the aqueous hydrolysis of the Si–H bond of Si(OSiH3)2(SiH3)–H with the help of H3PO4 (Si native oxide model cluster) (3 additional explicit H₂O, etchant at 1 mol L⁻¹, associative reaction path) was studied in PBE0-D3(BJ)/SMD//B3LYP-D4 (remark: this method missed its lab check), where its Gibbs free energy barrier at 25 °C (largest rise from the reactants or any preceding minimum) equals 91.6 kJ/mol and its log10(k_Eyring/s⁻¹) per bond at 25 °C with 1 mol/L etchant equals -3.2.
Within r2SCAN+rVV10, a free-standing (001) slab of polar orthorhombic (Pca21) Hf0.5Zr0.5O2 with 6 cation layers (polar axis c, Hf and Zr in alternating planes, 1×2 cell, with 2 OH⁻ on the positive face and 2 H⁺ on the negative face, doped with 1 Mg for Hf and 1 O vacancy per 53 Å² cell, dopants in the outermost cation layer at the positive face) (remark: not checked against measurements; sensitive to the arrangement of H; the k-mesh can miss a band edge) is found to have a surface ionization energy at the positive end of the polarization of 6.86 eV, an ionization potential of the negatively polarized surface of 5.55 eV, an electron affinity (positive polarization face) of 3.11 eV, a P− surface electron affinity of 1.80 eV and a computed band gap (counting any surface states) of 3.74 eV.